Simulation summary

gas-phase formation of MoO$_2$(CH$_3$CH$_2$O)Br and HBr from MoO$_2$Br$_2$ and CH$_3$CH$_2$OH by protonolysis by ωB97M-V//ωB97X-D3(BJ) → Eckart tunneling factor at the highest transition state (100 °C) 1.4, Eckart tunneling factor at the highest transition state (200 °C) 1.2, Eckart tunneling factor at the highest transition state (300 °C) 1.1, Eckart tunneling factor at the highest transition state (400 °C) 1.1
a Ga dangling bond (backed by three N) with added F near the interface of Si3N4 on GaN(1-100), 0.6 Å into the GaN from interface 1 by HSE06 (remark: one site in one model; the passivant also bonds to other atoms) → net spin moment (charge state +2) 0.00 μB, length of the F atom's shortest bond, to Si (charge state +2) 1.836 Å, intrinsic atomic orbital (IAO) charge of the F atom (charge state +2) -0.47 e
GaP, complex of a Cd atom occupying a Ga lattice site and a Cd atom occupying a Ga lattice site, charge -1, spin 1/2, about C2v symmetry, nucleus: Ga with 4 P at 2.30 to 2.37 Å, 2.3 Å from the atom with the most spin, mean of 2 alike by PBEsol on HSE06 geometries (remark: the isotropic part lacks core polarization) → isotropic ⁶⁹Ga hyperfine coupling a -25.0 MHz, axial ⁶⁹Ga hyperfine coupling b (A∥ = a + 2b) -0.90 MHz
OH⁻/N(CH$_3$)$_4$⁺ etching of the Ge-H bond of the Ge(SiH$_3$)$_3$-H cluster (model for SiGe) in water, microsolvated by 3 additional H2O, c(preassociated etchant) = 1 mol/L, direct path without an adduct by LC-ωPBE-D3(BJ)/SMD//B3LYP-D4 (remark: this method missed its lab check; the change with temperature is unreliable; rough, as its top isn't a saddle; ωB97M-V's barriers for Ge and SiGe are far above those from measured etch rates) → log10 of the Eyring rate per bond in s⁻¹ (80 °C, 1 mol/L of preassociated etchant) -7.2
a free-standing (101) film of 6 cation layers cut from tetragonal (P42/nmc) ZrO2, indexed on a 3.6 × 3.6 × 5.2 Å cell, with 2 H2O taken up on each face, doped with 2 N for O and 1 O vacancy per 45 Å² cell, dopants in the second cation layer by LDA on r²SCAN+rVV10 geometries (remark: not checked against measurements; includes a lasting rearrangement of the host) → solution energy (taking up NH3 and giving off H2O) 2.365 eV per N
amorphous oxide of Ga and Zn in the atomic ratio 1:1, Ga atom (bonded to 4 O; 3.38 Å from the defect) at interstitial H (charge -1; as H on metal; nearest metals Zn at 1.7 Å, Zn at 1.7 Å, Ga at 3.1 Å, Ga at 3.2 Å and Ga at 3.4 Å) by HSE06 on r²SCAN geometries (remark: such values missed their lab check; a learned potential made the glass; usually not the lowest form at this charge) → quadrupole coupling C_Q of ⁷¹Ga 15.1 MHz
HfZrO$_4$ (Pc), complex of an Y atom occupying a Zr lattice site and a F atom occupying an O lattice site, polar orthorhombic phase, Hf and Zr in alternate (001) planes, charge -1, spin 1/2, on the O site with 1 Hf and 2 Zr at a mean 2.11 Å, about C1 symmetry, nucleus: Zr with 7 O at 2.07 to 2.22 Å, 3.33 Å from the atom with the most spin by HSE06 (remark: hardly checked against measurements for such a metal; this charge is never the stable one; much of the isotropic part may be the PAW potential's error; the isotropic part is numerically unsure by about 3 MHz; the orbital term is left out, and may be large; the isotropic part lacks core polarization) → principal ⁹¹Zr hyperfine value (smallest in size) 12.6 MHz, principal ⁹¹Zr hyperfine value (middle in size) 19.6 MHz, principal ⁹¹Zr hyperfine value (largest in size) 23.4 MHz
diamond-cubic Ge (Fd-3m), Bi on Ge's site next to S on Ge's site, at the measured lattice, charge 0, spin 1/2, about Cs symmetry, nucleus: Bi with 3 Ge at 2.69 to 2.72 Å, part of the defect, 3.58 Å from the atom with the most spin by PBEsol on HSE06 geometries (remark: this charge is never the stable one; sensitive to the k-mesh) → net spin on the atom (in its Voronoi cell) 0.021 electrons